DFT results

formula & space group & case & functional & remark & result \\
\hline
additional iridium atom in the amorphous ZrO$_{2}$ matrix & - & charge +3, Fermi level at mid-gap, mean over cells' lowest sites & PBEsol on r²SCAN geometries & not checked against measurements; a learned potential made the glass & incorporation energy with respect to bulk Ir 2.53 eV; dissolution energy with respect to a free Ir atom -5.84 eV \\
W$_{2}$C (tungsten hemicarbide) & P-31m & $\mathrm{Nb_{W}}$ center & RPBE on r²SCAN geometries & not checked against measurements & Nb impurity formation energy, referenced to bulk Nb and bulk W -1.02 eV \\
amorphous GeO2 & - & one triplet O2 molecule, at one cell's lowest site, centred 3.22 Å from the nearest atom of the undisturbed glass, closest contact O to O 3.14 Å & rev-vdW-DF2 on r²SCAN+rVV10 geometries & not checked against measurements; a learned potential made the glass; the search can miss sites where the gas takes an electron or reacts & incorporation energy E$_{inc}$ (free-gas reference, negative means bound) -0.24 eV \\
a-SiOₓ (x = 1.75, Si$_{40}$O$_{70}$ model) & - & one HF molecule, at one cell's lowest site, centred 2.54 Å from the nearest atom of the undisturbed glass, closest contact H to O 1.63 Å & rev-vdW-DF2 on r²SCAN+rVV10 geometries & not checked against measurements; the glass is a bond-switching model & incorporation energy E$_{inc}$ (free-gas reference, negative means bound) -0.42 eV \\
MoSi2 & I4/mmm & K on Mo's site, rich limits set by the pure elements or spontaneous vacancies, ignoring other compounds & PBEsol on r²SCAN geometries & not checked against measurements; may not be converged with the cell's size & solution energy of K under Mo-rich conditions, relative to bulk K 8.42 eV; solution energy of K under Si-rich conditions, relative to bulk K 6.62 eV \\
additional rhodium atom in the amorphous GeSe$_{2}$ matrix & - & charge +1, Fermi level at mid-gap, mean over cells' lowest sites & DD-PBE0 on r²SCAN geometries & not checked against measurements; a learned potential made the glass; the guest binds to a flaw of the glass in some cells & dissolution energy with respect to a free Rh atom -5.75 eV \\
TiSi$_{2}$ (titanium disilicide) & Cmcm & $\mathrm{In_{Si}}$ center, the lowest of the inequivalent sites, rich limits set by the pure elements or spontaneous vacancies, ignoring other compounds & optB86b-vdW on r²SCAN geometries & not checked against measurements & solution energy of In under Ti-rich conditions, relative to bulk In 0.47 eV; solution energy of In under Si-rich conditions, relative to bulk In 1.31 eV \\
Si$_{52}$N$_{56}$H$_{16}$ supercell representing Si-rich amorphous SiN:H with 13 at% H & - & one H2 molecule, at one cell's lowest site, centred 2.18 Å from the nearest atom of the undisturbed glass, closest contact H to H 2.05 Å & r²SCAN+rVV10 & not checked against measurements; the glass is a bond-switching model & incorporation energy E$_{inc}$ (free-gas reference, negative means bound) -0.10 eV; ZPE correction to E$_{sol}$ 0.10 eV \\
non-crystalline ZrO$_{2}$ & - & one triplet O2 molecule, at one cell's lowest site, centred 2.09 Å from the nearest atom of the undisturbed glass, closest contact O to O 2.39 Å & rev-vdW-DF2 on r²SCAN+rVV10 geometries & not checked against measurements; a learned potential made the glass; bonds of the glass change; the search can miss sites where the gas takes an electron or reacts & incorporation energy E$_{inc}$ (free-gas reference, negative means bound) 0.88 eV \\
non-crystalline GeSe$_{2}$ & - & one N2 molecule, at one cell's lowest site, centred 1.89 Å from the nearest atom of the undisturbed glass, closest contact N to Se 3.34 Å & rev-vdW-DF2 on r²SCAN+rVV10 geometries & not checked against measurements; a learned potential made the glass; counted from a lower form of the glass & incorporation energy E$_{inc}$ (free-gas reference, negative means bound) -0.18 eV \\
MoN & Pnma & Pt on N's site & DFT-r2SCAN & not checked against measurements; the perfect host can distort, which makes this less sure & defect formation energy of dissolved Pt, chemical potentials set by bulk Pt and N$_{2}$ 6.14 eV \\
additional gold atom in the amorphous Si$_{3}$N$_{4}$ matrix & - & charge -1, Fermi level at mid-gap, mean over cells' lowest sites & DFT-r2SCAN & not checked against measurements; a learned potential made the glass; the guest binds to a flaw of the glass in some cells & incorporation energy with respect to bulk Au 1.97 eV; dissolution energy with respect to a free Au atom -1.46 eV \\
non-crystalline TiSi$_{2}$O$_{6}$ & - & one CO2 molecule, at one cell's lowest site, centred 2.62 Å from the nearest atom of the undisturbed glass, closest contact O to Ti 2.28 Å & PBE0-D3(BJ) on r²SCAN+rVV10 geometries & not checked against measurements; a learned potential made the glass; bonds of the glass change; for the intact gas, which may also react with the glass; counted from a lower form of the glass & incorporation energy E$_{inc}$ (free-gas reference, negative means bound) -0.18 eV \\
additional zinc atom in the amorphous Na$_{2}$Si$_{2}$O$_{5}$ matrix & - & charge +2, Fermi level at mid-gap, mean over cells' lowest sites & HSE06 on r²SCAN geometries & not checked against measurements; a learned potential made the glass & dissolution energy with respect to a free Zn atom -1.58 eV \\
Cu (copper) & Fm-3m & $\mathrm{Br_{i}}$ center, most stable site, Br taken from Br2 gas & r²SCAN+rVV10 on rescaled r²SCAN geometries & not checked against measurements; the small cell strains the interstitial, raising its energy & dissolution energy neglecting zero-point vibrations 5.59 eV; energy of dissolution (r2SCAN ZPVE included) 5.62 eV \\
additional lanthanum atom in the amorphous Ta$_{75}$Si$_{25}$ matrix & - & relaxed from the largest voids, mean over sites & DFT-r2SCAN & not checked against measurements; a learned potential made the glass & incorporation energy with respect to bulk La 3.23 eV \\
Pd$_{2}$Si (dipalladium silicide) & P-62m & V_Pd–C complex, the lowest of the inequivalent Pd sites, C next to 2 Si and 2 Pd, including the vacancy's formation, C taken from diamond, removed Pd referred to the pure element & PBEsol on rescaled r²SCAN geometries & not checked against measurements & dissolution energy neglecting zero-point vibrations 4.15 eV \\
NbC (columbium carbide) & Fm-3m & $\mathrm{N_{i}}$ center, most stable site, N taken from N2 gas & PBEsol on rescaled r²SCAN geometries & not checked against measurements; the defect's cell may have distorted, which slightly raises its energy & dissolution energy neglecting zero-point vibrations 3.54 eV; energy of dissolution (r2SCAN ZPVE included) 3.54 eV \\
additional lead atom in the amorphous Si$_{3}$N$_{4}$ matrix & - & charge 0, mean over cells' lowest sites & DFT-r2SCAN & not checked against measurements; a learned potential made the glass; the guest binds to a flaw of the glass in some cells & incorporation energy with respect to bulk Pb 1.49 eV; dissolution energy with respect to a free Pb atom -1.32 eV \\
AuAl$_{2}$ (gold dialuminide) & Fm-3m & $\mathrm{Mg_{Au}}$ center & RPBE on r²SCAN geometries & not checked against measurements & Mg impurity formation energy, referenced to bulk Mg and bulk Au 2.91 eV \\
amorphous Hf2Si2O5N2 & - & one He atom, at one cell's lowest site, centred 2.6 Å from the nearest atom of the undisturbed glass, closest contact He to O 2.64 Å & PBE0-D3(BJ) on r²SCAN+rVV10 geometries & not checked against measurements; a learned potential made the glass & incorporation energy E$_{inc}$ (free-gas reference, negative means bound) 0.01 eV \\
additional rhodium atom in the amorphous MgAl$_{2}$O$_{4}$ matrix & - & charge +1, Fermi level at mid-gap, mean over cells' lowest sites & r²SCAN+rVV10 on r²SCAN geometries & not checked against measurements; a learned potential made the glass & incorporation energy with respect to bulk Rh 2.92 eV; dissolution energy with respect to a free Rh atom -2.86 eV \\
RuSi & Pm-3m & Cu on Ru's site, rich limits set by the pure elements or spontaneous vacancies, ignoring other compounds & RPBE on r²SCAN geometries & not checked against measurements & solution energy of Cu under Ru-rich conditions, relative to bulk Cu 1.70 eV; solution energy of Cu under Si-rich conditions, relative to bulk Cu 1.23 eV \\
RhSi (rhodium monosilicide) & Pnma & $\mathrm{Ir_{Rh}}$ center & DFT-r2SCAN & not checked against measurements & Ir impurity formation energy, referenced to bulk Ir and bulk Rh 0.16 eV \\